Simulation summary

PBE+D3(BJ) run on ordered AgAl₀.₅In₀.₅Cl₄ (P-1, no. 2) finished: formation enthalpy = -1.08 eV atom⁻¹
AM05 run on AlO₃V (R-3, no. 148) finished: largest local magnetic moment (spin contribution) = 1.806 μ_B
DFT-PBE run on LuTaO4 (P2/c), (001) surface, 7.9 Å film finished: E_vac − E_VBM = 6.28 eV
DFT-PBE run on ordered CsBr₀.₅I₀.₅ (P4/mmm, no. 123), (1 1 0) facet, 15.5-Å-thick slab (remark: doubtful: it includes the strain energy of another functional's geometry) finished: surface energy per unit area = 0.12 J m⁻²
DFT (LDA) run on Y3ScO6 (R3), Ba substituting for Y (site 1 of 3), 1 in 9 finished: net magnetic moment of the simulation cell (spin only) = 1 μ_B, largest local magnetic moment (spin contribution) = 0.167 μ_B
DFT-r2SCAN run on Be₃S₂Te₂Zn (R3m, no. 160) finished: atomic volume = 19.8 Å3/atom
DFT-PBEsol run on LaTe₆Y, free-standing 2D crystal finished: work function φ = 4.91 eV
PBE+D3(BJ) run on ordered WS₁.₅Se₀.₅ (P3m1, no. 156), neutral selenium monovacancy, 24-atom host supercell, chemical potentials taken from the elemental phases finished: formation enthalpy = 2.78 eV
DFT-r2SCAN run on AlZr₃, thin film exposing the (0001) face, t ≈ 10 Å, outermost Zr atoms replaced with Nb finished: electronic density of states near the Fermi level (within about 0.2 eV) = 1.063 states/eV per atom
DFT (LDA) run on rutile VO2 (P42/mnm), Sb substituting for V, 1 in 8 finished: electronic density of states near the Fermi level (within about 0.4 eV) = 0.557 states/eV per atom
DFT-PBEsol run on LaCuOS (lanthanum copper oxysulfide) (P4/nmm, no. 129), (1 0 0) facet, 3.9-Å-thick slab finished: E_vac − E_CBM = 2.97 eV
MACE-MPA-0 (machine-learned potential) run on O₅TiW (Pmn2₁, no. 31), (1 0 0) facet, 9.5-Å-thick slab finished: surface energy per unit area = 0.61 J m⁻²
DFT (LDA) run on ordered YScAl₀.₅In₀.₅N₃ (P2/m, no. 10) finished: atomic volume = 11.8 Å3/atom
DFT-PBEsol run on Rh2Ni3Al10 (P4/mmm), neutral Ni-on-Al antisite (next to 6 Al and 4 Ni), 30-atom cell finished: electronic density of states near the Fermi level (within about 0.4 eV) = 0.449 states/eV per atom
r2SCAN+D3(BJ) run on GeSe₆Sn₂ (C2/m, no. 12), free-standing 2D crystal, 2L finished: E_vac − E_CBM = 5.52 eV
DFT-PBE run on α-cristobalite silicon dioxide finished: unit-cell edge length a = 5.075 angstrom, c-axis lattice parameter = 7.075 angstrom, density = 2.190 g/cm^3, average nearest-neighbour interatomic distance = 1.636 angstrom, shortest nearest-neighbor distance = 1.636 angstrom; vs observed: a = 4.969, c = 6.925 Å (α-cristobalite), density = 2.3 g/cm³ (cristobalite, listed as specific gravity)